Calculated properties

Y$_4$In$_2$O (space group P2$_1$/m), -1% biaxial strain in the (001) plane
functional: MACE-MPA-0 (machine-learned potential)
E(ε) − E(0): 1.426 meV atom⁻¹
average of the two in-plane principal stresses (tension taken as positive): -0.866 GPa

VTaCTe$_2$ (space group P3m1)
functional: mBEEF
density of states N(E) averaged over approximately E$_F$ ± 0.2 eV: 0.342 states/eV per atom

K2LaNb5O15 (space group P4/mbm), -2.4% biaxial strain in the (001) plane
functional: GW (G0W0@r2SCAN)
calculated VBM–CBM gap: 3.17 eV

Zn$_6$TeS$_5$ (space group P31m)
functional: HSE06
CBM effective mass: 0.20 m0

ZrV2O6 (space group Cm), spins up-up-down
functional: r2SCAN-L
density of states N(E) averaged over approximately E$_F$ ± 0.4 eV: 0.431 states/eV per atom
spin polarization near the Fermi level: 35.08 %
max. atomic spin moment m$_s$: 1.098 Bohr magnetons
energy relative to the ferromagnetically initialized solution: 60.40 meV per V atom

MgHg$_3$S$_4$ (space group R3m), +2.4% biaxial strain in the (0001) plane
functional: MS0
volume per atom: 25.8 Å3/atom

Mo$_2$NiPt (space group Pmm2), at 2 GPa
functional: r²SCAN
cell length a: 2.681 angstrom
lattice constant b: 4.345 angstrom
unit cell dimension c: 4.818 angstrom
ρ: 13.18 g cm⁻³
average distance from each atom to its closest neighbor: 2.669 angstrom

Au3InBi (space group P3m1), +3% biaxial strain in the (0001) plane
functional: OFR2
density of states N(E) averaged over approximately E$_F$ ± 0.2 eV: 0.343 states/eV per atom
average of the two in-plane principal stresses (tension taken as positive): 2.858 GPa

ZrTaSe$_2$Te$_2$ (space group P-3m1)
functional: optB86b-vdW
remark: doubtful: it includes the strain energy of another functional's geometry
ΔE$_f$: -0.84 eV per atom

Sc$_2$S$_2$Se (space group R-3m)
functional: LDA
CBM effective mass: 0.77 m0

YAgCuCd (space group F-43m)
functional: WC
calculated VBM–CBM gap: 0.00 eV

BaSnS$_3$ (space group Pm-3m), at 12 GPa
functional: r²SCAN
incompressibility: 114 GPa

K3Na2AuO2Te (space group P-4m2), -1% biaxial strain in the (001) plane
functional: RS-DDH+SOC
calculated smallest direct gap: 3.799 eV

Ni$_2$Si (dinickel silicide) (space group Pnma), +2% uniaxial strain along [010], other dimensions held
functional: GGA-PBEsol
density of states N(E) averaged over approximately E$_F$ ± 0.4 eV: 0.431 states/eV per atom
E(ε) − E(0): 4.781 meV atom⁻¹
σ (uniaxial, tension positive): 6.995 GPa

WTaMoCo$_5$ (space group Cm), on the lattice of WTaMoRu5
functional: LDA
magnetic moment per atom: 0.00 μ_B/atom

AgSnGaF$_6$ (space group P3), +0.75% biaxial strain in the (0001) plane
functional: HSE06+BSE
E$_b$^exc of the direct-exciton ground state: 2.138 eV
lowest optically allowed excitonic transition energy: 4.479 eV
refractive index at 589 nm including excitonic effects: 1.907

C$_6$H$_9$N$_3$S$_2$ (space group P2$_1$), +2.4% biaxial strain in the (001) plane, other dimensions held
functional: HSE12
CBM effective mass: 2.48 m0

Ge$_2$STe (space group R3m)
functional: r²SCAN
remark: doubtful: it relaxed to a cell whose proportions differ from the given one's by over 8%; without LO-TO splitting
highest phonon wavenumber at q = 0 (without LO–TO splitting): 235 1/cm

K$_2$InH$_5$ (space group P4/mmm)
functional: GGA-PBEsol
hole conductivity effective mass (directional harmonic mean): 0.644 m0
VRH shear modulus G: 10.74 GPa
VRH Young's modulus: 26.87 GPa
elastic constant C$_{11}$: 34.43 GPa
elastic constant C$_{12}$: 1.26 GPa

Ti2MoGe2Si4 (space group C222), +1.5% biaxial strain in the (100) plane
functional: r²SCAN
cell length a: 4.731 angstrom
lattice constant b: 8.396 angstrom
unit cell dimension c: 6.646 angstrom
ρ: 5.652 g cm⁻³
average distance from each atom to its closest neighbor: 2.579 angstrom
shortest Ge–X distance (X in the first shell): 2.616 angstrom

Nb$_2$VSiGe$_5$ (space group C2)
functional: GGA-PBEsol
remark: without LO-TO splitting
highest phonon wavenumber at q = 0 (without LO–TO splitting): 369 1/cm

Sc$_4$SnSb$_2$Se (space group I-42m)
functional: HSE12s
remark: doubtful
CBM effective mass: 1.17 m0

C14H8Se2 (space group P21/c), on the lattice of C14H8S2
functional: rVV10
calculated smallest direct gap: 2.181 eV

Si$_2$HCl$_5$ (space group P2$_1$/c), +1.2% uniaxial strain along [001]
functional: HSE06+D3
volume per atom: 28.8 Å3/atom